DFT results

We ran SevenNet-l3i5 (machine-learned potential) on NiCuAl2 (space group Cmmm) and found that its formation energy per atom is -0.33 eV atom⁻¹.

We ran PBEsol on Co3 Pt1 Si2 V2 (space group Pm) and found that its formation energy per atom is -0.38 eV atom⁻¹.

We ran HSE06@PBE on La1 O1 P1 Zn1 (space group P4/nmm) (ε_biax = +1% in the (100) plane, all other strains zero) and found that its calculated min. direct gap is 1.465 eV. As measured, unstrained La1 O1 P1 Zn1 (P4/nmm) has a band gap of 1.5 eV (approximate).

We ran MS2 on Fe1 La4 Ru3 Si4 (space group I-42m) and found that its calculated Eg is 0.00 eV.

When Ge1 O8 Si2 Sn1 (space group Immm) is calculated with r2SCAN+rVV10 (remark: doubtful: it includes the strain energy of another functional's geometry), the formation energy per atom is -2.38 eV atom⁻¹.

When Ir1 Ru3 Si4 (space group Pm) is calculated with r2SCAN, the calculated Eg is 0.00 eV.

We ran MACE-MPA-0 (machine-learned potential) on Al1 Ga1 In2 Se6 (space group R3) and found that its wavenumber of the lowest-lying optical phonon at the Brillouin zone centre (negative if imaginary) is 38.87 cm^-1.

We ran HSE06@PBE on BaMg2Bi2 (space group P-3m1) and found that its calculated Eg is 1.17 eV.